Within DFT (r2SCAN), Se substituting for Cl (1-fold site) in H4Pb2CuO4Cl2 (P4mm) (1 in 4) is found to have a substitutional energy of 2.5 eV. A Si substitutional on Al (site 4 of 4) in Ga<sub>4</sub>Al<sub>4</sub>As<sub>7</sub>Sb (Cm) (1 in 8) was studied in DFT (LDA) (remark: doubtful: it includes the strain energy of another functional's geometry), where its substitutional energy equals 1.7 eV. Within DFT (r2SCAN), an In substitutional on Mn in full-Heusler MnCo<sub>2</sub>Sn (1 in 8) is found to have a substitutional energy of 1.6 eV. A P substitutional on As in Sc<sub>2</sub>CoAs (Amm2) (1 in 6) was studied in DFT-PBEsol, where its substitutional energy equals -0.5 eV. A Ga substitutional on Al (4-fold site) in Sr<sub>2</sub>Pt<sub>4</sub>CuAl<sub>3</sub> (P-4m2) (1 in 12) was studied in DFT-PBEsol, where its substitutional energy equals 0.2 eV. Y substituting for W in hexagonal WSi2 (P6222) (1 in 9) was studied in DFT (LDA) (remark: doubtful: it includes the strain energy of another functional's geometry), where its substitutional energy equals 0.9 eV. Within hybrid DFT (HSE06), a Co substitutional on Ni in NbNi<sub>2</sub>Si<sub>2</sub> (I4/mmm) (1 in 10) (remark: doubtful) is found to have a substitutional energy of 0.2 eV. Within DFT-PBEsol, an O substitutional on Se (site 1 of 2) in Pb<sub>7</sub>S<sub>2</sub>Se<sub>3</sub>Te<sub>2</sub> (P-1) (1 in 6) is found to have a substitutional energy of -0.3 eV. Within DFT (r2SCAN), a Si substitutional on Sb (site 1 of 4) in Al<sub>7</sub>P<sub>2</sub>AsSb<sub>4</sub> (R3m) (1 in 16) is found to have a substitutional energy of 1.0 eV. Within DFT (r2SCAN), a Ni substitutional on Co in UCoGa<sub>5</sub> (P4/mmm) (1 in 4) is found to have a substitutional energy of -0.2 eV. Within DFT (r2SCAN), a Si substitutional on O (6-fold site) in SrRuO<sub>3</sub> (SRO) (I4/mcm) (1 in 24) is found to have a substitutional energy of 6.3 eV. Ti substituting for Zr in Tl2ZrS3 (P21/m) (1 in 4) was studied in r²SCAN+rVV10+SOC, where its substitutional energy equals 1.1 eV.